formula & symmetry & case & theory & mean atomic volume [A^3/atom] \\
\hline
TaMgBaN3 & C2/c & no spin & r²SCAN & 14.7 \\